tetragonal Mg2PbO4 [P4_122]; HSEsol; volume per atom: 11.9 Å³ per atom
tetragonal Ir6Rh2Cu3PS16 [I-42m]; DFT-HSE06; net magnetization: 0.00 μB per atom
orthorhombic NbHfSi2 [Pbam]; DFT-r2SCAN; net magnetization: 0.00 μB per atom
hexagonal Cm6NiSb2 [P-62m]; DFT-r2SCAN; volume per atom: 28.1 Å³ per atom
rhombohedral Pb2Sr2Ba3Te4 [R-3m]; optB86b-vdW; net magnetization: 0.00 μB per atom
tetragonal Ru2CaGe2 [I4/mmm]; DFT-r2SCAN; volume per atom: 18.1 Å³ per atom
monoclinic Y2La3Si5 [C2/m]; DFT-r2SCAN; maximum local magnetic moment: 0.16 μB; magnetization: 0.01 T; magnitude of the spin polarization at the Fermi level: 1 %; min(E_non-FM) − E_FM: -11 meV per magnetic atom
tetragonal MoZn2YO6 [P4_2/n]; DFT-r2SCAN (remark: the magnetic order is undecided); maximum local magnetic moment: 0.51 μB; magnetization: 0.11 T; min(E_non-FM) − E_FM: 0.0 meV per magnetic atom
rock-salt BaO [Fm-3m]; the RPA on two polymorphs; RPA correction to the energy difference E − E_start: 0.0 meV per atom; ΔE_RPA relative to the initial structure: 0.0 meV per atom
monoclinic Au5SbS4 [P2_1]; r²SCAN+rVV10; net magnetization: 0.00 μB per atom
tetragonal GaFeSr2AsO3 [P4/nmm]; DFT-r2SCAN; calculated band gap: 0.00 eV
triclinic ordered Sr1.5Ca1.5TiGe2O9 [P1], (0 1 0) face; DFT-r2SCAN; surface energy per unit area: 1.24 J/m^2
rhombohedral Ti4CO2 [R-3m]; r²SCAN+rVV10; formation energy: -1.95 eV atom⁻¹
orthorhombic CuLi5O3 [Cccm]; DFT-r2SCAN; K_0: 89 GPa
GaSnO2 [R-3m]; DFT-r2SCAN; K_0: 147 GPa
trigonal Al2Mn3V [P-3m1]; DFT-r2SCAN; shear modulus: 80 GPa; Young's modulus of elasticity: 194 GPa
Ga2RuOS2 [I4/mmm]; r²SCAN+rVV10; formation energy: -0.75 eV atom⁻¹
orthorhombic RuFeP [Pnma]; DFT-r2SCAN; volume per atom: 13.0 Å³ per atom
tetragonal AuCu8Ni3Mn4 [P4/mmm]; DFT-r2SCAN; net magnetization: 0.00 μB per atom
trigonal AlCoMn [P-3m1]; DFT-r2SCAN; maximum local magnetic moment: 3.35 μB; magnetization: 0.32 T; magnitude of the spin polarization at the Fermi level: 83 %; min(E_non-FM) − E_FM: -34.8 meV per magnetic atom
ZrO(NO3)2 [P21/m]; r²SCAN+rVV10; calculated density: 2.94 g/cm^3; formation energy ΔE_cp relative to the most competing phases: 28 meV per atom; cohesive energy per atom: 4.84 eV atom⁻¹
monoclinic AlPO4 [P2], (1 1 0) face; DFT-r2SCAN (remark: perhaps lowered by a distortion); surface energy per unit area: 0.93 J/m^2
trigonal Sn2InV9 [P-3c1], (11-21) face; DFT-PBEsol; surface energy per unit area: 2.20 J/m^2
AgGaSnO2 [P1], no spin; r²SCAN+rVV10; volume per atom: 14.2 Å³ per atom